DFT results

Formula; Space group; System; Functional; Remark; Result
an O vacancy near the interface of amorphous Al2O3 on amorphous In3GaZn2O8; -; 1.4 Å into the amorphous Al2O3 from interface 2, at a site bonded to 3 Al, Fermi level at the VBM of amorphous In3GaZn2O8, against O2 molecules; HISS; "one site in one model; a nearby site is lower; a lower state of another sort isn't counted; includes a wider rearrangement of the stack; a lower structure may be missing; not checked against measurements"; ΔE_f, charge state +2 -0.70 eV
am-InGaZnO4; -; "O atom (bonded to 2 Ga and 2 Zn; 3.72 Å from the defect) at an O vacancy (charge +2; the missing O was bonded to 1 In, 1 Ga and 1 Zn; nearest metals Ga at 2.3 Å, In at 2.5 Å, Zn at 2.7 Å, Ga at 2.7 Å and Ga at 3.2 Å)"; HSE06 on r2SCAN geometries; "such values missed their lab check; a learned potential made the glass; the sign means little, as η is near 1"; NQCC C_Q for ¹⁷O -3.50 MHz
Rh (rhodium metal); Fm-3m; substitutional Sn impurity; RPBE + defect scattering theory; -; dilute-limit defect resistivity per at.% 3.35 μΩ cm per at.%
amorphous Ga2O3 with an O vacancy; -; mean over sites; HISS + transition-state theory with r2SCAN prefactors; "a learned potential made the glass; not checked against measurements"; "log10(k/s⁻¹) for the lowest-barrier vacancy jump at 100 °C, q = +2 4.5; log10(k/s⁻¹) for the lowest-barrier vacancy jump at 250 °C, q = +2 6.9; log10(k/s⁻¹) for the lowest-barrier vacancy jump at 400 °C, q = +2 8.3"
diamond cubic Si; Fd-3m; Al on Si's site next to interstitial O, charge -1, C1 but nearly Cs symmetry, local vibrational mode: the 2nd highest of 2; r²SCAN; -; "ν_harm(¹⁸O) − ν_harm(¹⁶O) for isotopic substitution of the defect O -2.9 cm⁻¹; isotopic shift Δν in the harmonic approximation (³⁰Si relative to ²⁸Si at a site 1.59 Å from the O of the defect) -8.4 cm⁻¹"
the transition state of the gas-phase reaction CH3CH2OH + cyclo[OSiH2OSiH2] → CH3CH2OSiH2OSiH2OH; -; "singlet path; second reactant: a molecular model of a siloxane ring of two Si; surface modeled: silica"; ωB97X-D3(BJ); -; "breaking hydrogen–oxygen bond distance 1.06 Å; Mayer bond index of the breaking H···O bond 0.69; breaking silicon–oxygen bond distance 2.06 Å; Mayer bond index of the breaking Si···O bond 0.55; length of the forming H–O bond 1.44 Å; Mayer bond order of the incipient H···O bond 0.25"
gas-phase oxidative-addition pathway from Mo(CO)5 + HCl to MoHCl(CO)5; -; -; transition-state theory with Eckart tunneling on CCSD(T)//ωB97X-D3(BJ); "the same calculation in ωB97M-V missed its lab check on rates; part of the path wasn't followed, so the barrier may be higher; overstated, as the saddle lies below the reactants; may be far slower at low pressure; its basis overbinds saddles with such heavy atoms, so the barrier is probably too low"; "log10(k_∞/cm³ molecule⁻¹ s⁻¹) at 100 °C -11.3; log10(k_∞/cm³ molecule⁻¹ s⁻¹) at 200 °C -11.5; log10(k_∞/cm³ molecule⁻¹ s⁻¹) at 300 °C -11.7; log10(k_∞/cm³ molecule⁻¹ s⁻¹) at 400 °C -11.8"
gaseous HfO(OH); -; name: hydroxooxohafnium; binary-encounter-Bethe (BEB) theory on Hartree-Fock orbitals with an ωB97M-V threshold; "not checked against measurements; Hartree-Fock's electronic state may differ from DFT's"; "σ_ion (total, electron impact, 8 eV) 0.142 Å²; σ_ion (total, electron impact, 10 eV) 0.581 Å²; σ_ion (total, electron impact, 12 eV) 0.956 Å²; σ_ion (total, electron impact, 15 eV) 1.93 Å²; σ_ion (total, electron impact, 20 eV) 3.57 Å²; σ_ion (total, electron impact, 30 eV) 5.64 Å²"